First-principles data

We ran GGA-PBEsol on chalcopyrite MgGeAs2(110) surface (4.2 Å thick film) and found that its mean nearest-neighbor separation is 2.398 Å, its height difference between the highest and lowest nuclei in the film is 3.162 Å and its closest atom–atom distance is 2.328 Å.
We ran rev-vdW-DF2 on WSeTe (No. 186) and found that its calculated E_gap is 0.78 eV.
When a neutral Cu_{i} center in GaAl4P5 (gallium aluminum phosphide) (No. 8) (30-site supercell) is calculated with GGA-PBE, the calculated largest gap near EF is 1.396 eV and the calculated ε(lowest unoccupied) − ε(highest occupied) is 0.000 eV.
We ran GGA-PBE on the V-Mo-Co compound VMoCo4 (No. 12) (remark: doubtful) and found that its net spin moment is 0.45 μ_B/atom.
When Si-II is calculated with vdW-DF-cx, the N(E) within ~0.4 eV of EF is 0.392 states/eV per atom.
When A15 Nb3Ge (No. 223) is calculated with GGA-PBE (remark: doubtful), the N(E) within ~0.4 eV of EF is 1.035 states/eV per atom.
When HInO2(100) surface (No. 31) (11.7 Å thick film) is calculated with HSE06@PBE, the ionization potential is 7.68 eV.
We ran vdW-DF-cx on α-MoO3 (remark: doubtful: it includes the strain energy of another functional's geometry) and found that its formation energy is -2.01 eV per atom. Measurements on it find a formation enthalpy of -755.3 kJ/mol (298 K).
When the (010) surface of Hf2CN (Pmmn) (9.2 Å film) is calculated with PET-OMAD-S (machine-learned potential), the surface energy γ is 1.69 J m⁻².
We ran PBE+D3(BJ) on GeSi2N4(010) surface (No. 11) (5.9 Å thick film) and found that its electron affinity χ is 4.46 eV.
We ran MACE-MPA-0 (machine-learned potential) on a neutral V_{O} center (next to 2 Si) in TiSi2O6 (No. 21) (36-atom cell, μi = μi(pure element)) and found that its formation energy is 6.07 eV.
When Pd4AuAgSn4 (Pm) is calculated with PET-OMat-S (machine-learned potential), the formation energy is -0.38 eV per atom.
When fluorite-type ScH2(110) surface (No. 225) (5.0 Å thick film) is calculated with r²SCAN, the N(E) within ~0.2 eV of EF is 0.405 states/eV per atom.
We ran optB88-vdW on ZrTiSi4 (zirconium titanium silicide) (No. 11) (remark: doubtful: it includes the strain energy of another functional's geometry) and found that its formation energy is -0.52 eV per atom.
When Ba3SrZr4O12 (barium strontium zirconium oxide) (No. 229) is calculated with GGA-PBE (remark: doubtful: the cell and its end members may not have kept one structure), the mixing enthalpy with respect to Pm-3m BaZrO3 and Pm-3m SrZrO3 is 0.919 meV/atom.
When a Ga_{Ge} center (site 2 of 5) in Ge5Si5C2 (No. 6) (sublattice concentration 1/20) is calculated with PET-OMat-S (machine-learned potential), the ΔE_sub is 0.37 eV.
We ran PBE0@PBE on the (10-10) surface of wurtzite GaN (P63mc) (11.2 Å film) and found that its ionization potential is 6.89 eV. Measurements on GaN (P63mc) find an ionisation energy of 7.5 eV (p-type; sum of electron affinity and band gap).
When a two-dimensional crystal of GeCrTe3 is calculated with HSE, the electron affinity χ is 4.21 eV.
When a (11-20) slab of TiNbC2 (titanium niobium carbide) (No. 166) (6.2 Å thick film) is calculated with GGA-PBE (remark: doubtful: it includes the strain energy of another functional's geometry), the surface energy γ is 3.39 J m⁻².
We ran r2SCAN+rVV10 on a two-dimensional crystal of CdI2-type SnSe2 (N = 5 layers) and found that its ionization potential is 6.15 eV.
We ran GGA-PBEsol on HfZrN2 (P4/mmm) and found that its length of lattice vector a is 3.200 Å, its length of lattice vector c is 4.522 Å, its D_calc is 10.68 g/cm3, its mean nearest-neighbor separation is 2.261 Å and its closest atom–atom distance is 2.261 Å.
We ran HSE06@PBE on the (0001) surface of beta-Ge3N4 (P63/m) (4.6 Å film) and found that its calculated E_gap is 1.55 eV.
When ScGe2SbS5 (No. 156) is calculated with HSE, the calculated E_gap is 1.08 eV.
When a (010) slab of Pt-Au-Ag compound Pt3Au2Ag (No. 38) (4.2 Å thick film) is calculated with PET-OMAD-S (machine-learned potential), the surface energy γ is 1.75 J m⁻².